formula & symmetry & case & functional & result \\
\hline
GeBiTe3 & P-1, No. 2 & neutral interstitial F atom, 30-atom supercell & rVV10 & density of states within about 0.4 eV of the Fermi level 0.457 states/eV per atom \\
Ba5Al5P & P-6m2 & neutral P-on-Al antisite (6-fold site), 44-atom cell & MS-PBEl & density of states within about 0.4 eV of the Fermi level 0.409 states/eV per atom \\
TiTaNb3 & P-1 & - & BEEF-vdW & density of states within about 0.4 eV of the Fermi level 1.453 states/eV per atom \\
CuAg2 & C2/m, No. 12 & Pd-for-Ag substitution (site 3 of 3), 1 out of 24 & DFT (r2SCAN) & density of states within about 0.4 eV of the Fermi level 0.288 states/eV per atom \\
ordered Mg0.25Zn0.75Pd & P4/mmm, No. 123 & Pb-for-Mg substitution, 25% Pb doping & HSE12 & density of states within about 0.4 eV of the Fermi level 0.202 states/eV per atom \\
Al2Ni3Pt4 & C2/m, No. 12 & Pd-for-Pt substitution (next to 4 Al, 4 Ni and 4 Pt), 1 out of 16 & DFT (r2SCAN) & density of states within about 0.4 eV of the Fermi level 0.964 states/eV per atom \\
Co8W & I4/mmm, No. 139 & - & WC & density of states within about 0.4 eV of the Fermi level 1.304 states/eV per atom; spin polarisation near the Fermi level -47.05 %; largest spin moment on one atom 1.311 μB \\
SnCu4Ag & F-43m, No. 216 & neutral Ag-on-Cu antisite, 24-atom supercell & DFT (r2SCAN) & density of states within about 0.4 eV of the Fermi level 0.354 states/eV per atom \\